First-principles data

Calculations on C2H10Br2N4OS2 (P2/c) with r2SCAN+rVV10 yield a hole effective mass m_h* at 4° to the [10−1] axis of 3.0 m_e, a m_h* along b of 6.8 m_e and a hole effective mass m_h* at 24° to the [101] axis of 8.7 m_e. With r2SCAN+rVV10, we obtain for Cs2CaCdP2 (P-4m2) an effective hole mass parallel to the ab plane of 1.4 m_e and a hole eff. mass (c direction) of 5.5 m_e. With r2SCAN+U, we obtain for CdInVF6 (C2) an effective hole mass m_h parallel to [10−1] of 2.7 m_e, a m_h* along b of 5.1 m_e and an effective hole mass m_h parallel to [101] of 28 m_e. Calculations on C8H6Cl2HgN4 (P2/c) with r2SCAN+rVV10 yield a m_h* along b of 0.79 m_e, an effective mass of holes at 19° to the a-axis of 12 m_e and a hole mass 19° off the ab-plane normal of 30 m_e. Calculations on Cs2PbICl3 (I4mm) with r2SCAN+rVV10 yield an effective hole mass parallel to the ab plane of 0.31 m_e. With r²SCAN, we obtain for ordered BaZr0.125Ti0.875O3 (I4mm) an effective hole mass parallel to the ab plane of 1.2 m_e. Calculations on CuScSe2 (P3m1) with r²SCAN yield an effective hole mass parallel to the ab plane of 0.60 m_e and a hole eff. mass (c direction) of 0.66 m_e. Calculations on Rb3H2I (P-3m1) with r2SCAN+rVV10 yield an effective hole mass parallel to the ab plane of 3.3 m_e and a hole eff. mass (c direction) of 2.1 m_e. With r2SCAN+U+rVV10, we obtain for ZnMoF6 (C2/m) an effective hole mass m_h parallel to [10−1] of 4.2 m_e and an effective hole mass m_h parallel to [101] of 9.4 m_e. Calculations on Tl3PaV2Te6 (C2/m) with r2SCAN+rVV10 yield a m_h* along b of 2.4 m_e, a hole effective mass m_h* at 6° to the [101] axis of 2.6 m_e and a hole effective mass m_h* at 16° to the [10−1] axis of 3.3 m_e. Calculations on Rb2Pt3US6 (Fmmm) with r²SCAN yield a m_h* along b of 5.5 m_e, a hole eff. mass (c direction) of 6.4 m_e and a hole effective mass along the a axis of 9.0 m_e. Calculations on BaAu2As4 (Fddd) with r2SCAN+rVV10 yield a hole effective mass along the a axis of 0.13 m_e and a m_h* along b of 0.29 m_e. With r²SCAN, we obtain for Na2BaNb2O7 (Imm2) a hole effective mass along the a axis of 1.1 m_e. Calculations on bismuth cuprate (P4/ncc) with r²SCAN yield an effective hole mass parallel to the ab plane of 3.4 m_e and a hole eff. mass (c direction) of 3.9 m_e. With r2SCAN+U+rVV10, we obtain for CdMnInCl5 (C2/c) a hole effective mass m_h* at 6° to the [101] axis of 1.4 m_e, a m_h* along b of 4.0 m_e and an effective hole mass m_h parallel to [10−1] of 15 m_e. With r2SCAN+rVV10, we obtain for C8H8Cl3N3O4S2 (P-1) a hole effective mass m_h* at 23° to the [1−10] axis of 10 m_e and a hole mass 19° off the ab-plane normal of 26 m_e.